Calculated properties

borophosphosilicate glass with three B and two P to 14 Si (modelled as Si28B6P4O75), reaction Si-O + H2O → Si-OH + H-O of one molecule with one Si-O bond, at one 1.66 Å bond picked for a low transition state, with the attacked Si bonded to 4 O, and the leaving O to 1 P and 1 Si at an angle of 123° to the bond by r2SCAN+rVV10 (remark: the glass is a bond-switching model; the molecule splits at another bond first) → theoretical Γ–Γ gap of the periodic cell in the product configuration 5.77 eV
PF3 overlayer on RuAl(110) with both Al and Ru exposed, periodic surface cell of 1.01 square nanometres by harmonic free energies on optB88-vdW//rev-vdW-DF2 (remark: not checked against measurements; rough, and ignores reactions) → equilibrium surface coverage at 200 °C under 10 Pa of PF3 3.9 per nm², equilibrium surface coverage at 300 °C under 10 Pa of PF3 3.9 per nm², equilibrium surface coverage at 400 °C under 10 Pa of PF3 3.9 per nm²
clean (0001) facet of Ru, bis(cyclopentadienyl)ruthenium adsorbed on a full inhibitor layer of acetic acid (bound by AcOH → C2H3O2* + ½ H2; 7.6 per nm²), less one molecule per cell,, 1.57 nm² supercell, gas pressure 10 Pa by transition-state theory on optB88-vdW//r2SCAN+rVV10 (remark: not checked against measurements; with estimated vibrations) → base-10 logarithm of the equilibrium fractional coverage of the intact adsorbate at 250 °C, without reactions -7.4
gas-phase reaction Al(iPr-amd)(CH3)2 → Al(CH3CH(CH2)NC(CH3)NCH(CH3)CH3)(CH3) + CH4, iPr-amd: N,N'-diisopropylacetamidinate by rev-vdW-DF2//PBE0-D3(BJ) (remark: not checked against measurements) → ΔH_rxn at 298 K 122.8 kJ/mol
gas-phase reaction Rh(Me-amd)(CO)2 → Rh(CO)2 + Me-amd, Me-amd: N,N'-dimethylacetamidinato by ωB97M-V//PBE0-D3(BJ) (remark: not checked against measurements; unsure, as CCSD(T) disagrees) → bond-breaking enthalpy at 298 K 369.4 kJ/mol, reaction Gibbs energy, ΔrG, at T = 298 K and p = 1 bar 311 kJ/mol, reaction Gibbs energy, ΔrG, at T = 500 K and p = 1 bar 269 kJ/mol, reaction Gibbs energy, ΔrG, at T = 700 K and p = 1 bar 226 kJ/mol
Ca5Pd6Ge6 (#229), geometry optimized at the r²SCAN level by r2SCAN + Boltzmann transport with a constant relaxation time (remark: this method missed its lab check on Hall coefficients for a constant mean free path; the mean Hall coefficient's sign depends on the scattering that is assumed) → 295 K ordinary Hall coeff. (low field, − for electrons, + for holes) -0.144 ×10⁻¹⁰ m³/C
Au (Fm-3m), Pd on Au's site at the top of the slip by 1/6[11-2] on (111) by DFT-r2SCAN → net atomic charge of Pd from Bader analysis, site nearest the fault plane 0.08 e, shortest interatomic distance from Pd at the site adjacent to the fault plane (closest site) 2.832 Å, Bader charge of Pd far from the fault 0.08 e, Pd nearest-neighbour distance far from the fault plane 2.892 Å, defect relaxation volume away from the fault, in the bulk-like region -2.9 Å³
beta-gallium oxide (#12), Pt_i migration, path: the lowest for long-range travel along one line, charge +2 by DFT-HSE06 (remark: a rival form or path lies close; not checked against measurements) → pressure derivative of the migration barrier, dE_m/dP 0.2 Å³, dE_m/dε for in-plane biaxial strain, (001) plane (ε > 0 in tension) -22 meV/%, strain derivative of the migration barrier for uniaxial stress along [100] (tensile strain positive) 48 meV/%
SiCl3CH2CHCH2 adsorbed on Si-terminated PtSi(011) (axes b < a < c) by detailed balance with unit sticking on optB88-vdW//rev-vdW-DF2 (remark: the same calculation in rev-vdW-DF2 missed its lab check on binding energies) → lg(k_des/s⁻¹) at T = 200 °C 0.5, lg(k_des/s⁻¹) at T = 300 °C 3.8, lg(k_des/s⁻¹) at T = 400 °C 6.0
YAl3N4 (Cm), S on N's site, an ordered alloy, on the 2a site with 4 Al neighbours at a mean 2.02 Å, with the pure elements as reservoirs by rev-vdW-DF2 with HSE06 band edges (remark: not converged with the cell's size; not checked against measurements) → defect formation energy E^f for a mid-gap Fermi level -0.80 eV, ground-state defect charge for EF − EV = Eg/2 1 e
amorphous phase of In-Ga-Zn-O with 2:3:1 cation stoichiometry, O atom (bonded to 2 Ga and 2 Zn; 2.42 Å from the defect) at interstitial H (charge +1; as a hydroxyl; nearest metals Ga at 2.4 Å, In at 2.4 Å, Zn at 2.5 Å, Ga at 2.6 Å and Ga at 2.9 Å) by LAK on r2SCAN geometries (remark: such values missed their lab check; a learned potential made the glass) → C_Q(¹⁷O) -2.59 MHz
reaction Mo(N(CH3)2)* + H* → Mo* + HN(CH3)2* on Mo(110) by harmonic transition-state theory on r2SCAN+rVV10//rev-vdW-DF2 (remark: the same calculation in rev-vdW-DF2 missed its lab check on barriers; the saddle is only one stage's, and another may be higher; DFT didn't follow the whole path) → log10 of the forward rate constant in s⁻¹ at 200 °C, per site at unit coverages -0.4, log10 of the forward rate constant in s⁻¹ at 300 °C, per site at unit coverages 2.1, log10 of the forward rate constant in s⁻¹ at 400 °C, per site at unit coverages 3.8, log10(k_rev/s⁻¹) at 300 °C, per site at unit coverages 8.8
reaction RuI2* → RuI* + I* on Ru/Si-terminated CsCl-type RuSi(110) by optB88-vdW//rev-vdW-DF2 (remark: the same calculation in rev-vdW-DF2 missed its lab check) → activation barrier relative to the adsorbed reactant 0.62 eV
the aqueous equilibrium [Ta(HPO4)(OH)3(H2O)2] + H3PO4 ⇌ [Ta(H2PO4)2(OH)3(H2O)] + H2O, ligand, in any protonation state: phosphate by PBE0-D3(BJ)/SMD//B3LYP-D4 with 12 explicit outer waters (remark: not checked against measurements, and ωB97M-V/SMD's mean absolute error on binding constants is 1.8 log units) → log10(Keq) at T = 25 °C -1.6
wurtzite-structure AlN containing 16.7 at.% zinc and 16.7 at.% silicon relative to total cations, fully relaxed, single Al32Zn8Si8N48 SQS by r2SCAN+rVV10 (remark: this method missed its lab check) → thickness-extensional coupling factor squared, k_t² 4.1 %
α-quartz silica, Tc on the Si site, global-minimum configuration found for each charge state by DFT-HSE06 (remark: the spin is unsure; the supercell may bias an open shell's anisotropy; not checked against measurements) → (0/-1) charge transition level above the VBM at -1.5% hydrostatic volume change 4.905 eV, (0/-1) charge transition level above the VBM at +1.5% hydrostatic volume change 4.781 eV, ε(0/-1) − E_VBM at -2% biaxial (001) strain 5.016 eV, ε(0/-1) − E_VBM at +2% biaxial (001) strain 4.669 eV, ε(0/-1) − E_VBM for the lowest-energy orientation under [100] uniaxial stress at -1% strain 4.854 eV, ε(0/-1) − E_VBM for the lowest-energy orientation under [100] uniaxial stress at +1% strain 4.770 eV
N-vacancy defect near the interface between Si4O5N2 and Si(001), a-Si4O5N2 side, 1.9 Å from interface 2, site with 3 Si nearest neighbors by DFT-HSE06 (remark: one site in one model; this method missed its lab check) → a_iso (29Si, atom with the most spin, q = 0) -547.2 MHz
the reaction Ti(CH3CH(CH3)O)2(NH2)* + H* → Ti(CH3CH(CH3)O)(NH2)* + CH3CH(CH3)OH* on N/Ti-terminated TiN(100) by RPBE//rev-vdW-DF2 (remark: this method puts whole depositions too far uphill) → surface reaction energy ΔE, each adsorbate in its own cell 0.95 eV
InGaZnO4 (amorphous, low density, 5.24 g/cm³), O atom (bonded to 1 In and 2 Ga; 3.14 Å from the defect) at interstitial H (charge +1; as a hydroxyl; nearest metals In at 2.6 Å, In at 2.7 Å, Ga at 3.0 Å, Ga at 3.1 Å and Zn at 3.1 Å) by DFT-r2SCAN (remark: not checked against measurements; a learned potential made the glass; without the cell's charged background, about 0.2 eV higher per unit of positive charge; with the core hole its sign may differ) → initial-state O 1s core-level shift (CLS) from the mean O binding energy in the defect-free film -0.12 eV, change in the atom's initial-state O 1s binding energy on introducing the defect -0.13 eV
bare Cu(111), one impact of a neutral 50 eV Ar atom, incident along the normal, on a line that passes 0.71 Å from Cu at the top and 1.90 Å from Cu at the top, slab at 0 K by PBEsol molecular dynamics (remark: not checked against measurements; one trajectory, not a mean) → kinetic energy retained by the reflected argon 4.12 eV, retained energy fraction of reflected Ar 8.2 %
amorphous In-Ga oxide (In:Ga = 2:1), Ga atom (bonded to 5 O; to 4 O without the defect; 3.68 Å from the defect) at an O vacancy holding one H (charge +1; as H on metal; the missing O was bonded to 3 In and 1 Ga; nearest metals In at 2.1 Å, Ga at 2.1 Å, In at 2.4 Å, In at 2.6 Å and In at 3.3 Å) by HSE06 on r2SCAN geometries (remark: such values missed their lab check; a learned potential made the glass; the sign means little, as η is near 1) → gallium-71 quadrupolar coupling C_Q -24.0 MHz
the gas-phase dissociative electron attachment e⁻ + SiCl2(SMe) → SiCl(SMe)⁻ + Cl by ωB97M-V//ωB97X-D3(BJ) (remark: not checked against measurements) → thermochemical threshold at 0 K 1.91 eV
antipolar Pbca HfO2 co-doped with 12.5% La and 6.25% Ce on the cation sublattice and charge-compensated by 3.12% vacancies on the O sublattice, fully relaxed, single Hf26La4Ce2O62 SQS by HSE06 on r2SCAN+rVV10 geometries (remark: not checked against measurements) → theoretical bandgap energy (counting any defect levels) 3.85 eV
gas-phase reaction MoOCl4 + SiF(OH)(OSiH3)2 → Mo(OSiF(OSiH3)2)(OH)Cl4, second reactant: a molecular model of a silanol beside a fluoride; surface modeled: silica by ωB97X-D3(BJ) → interatomic distance of the former H–O bond in the product 3.40 Å, residual H···O Mayer bond order in the product after cleavage of that bond 0.00, d(Mo–O) of the new bond in the product 1.80 Å, MBO of the newly formed Mo–O bond in the product 1.10, d(H–O) of the new bond in the product 0.97 Å, MBO of the newly formed H–O bond in the product 0.92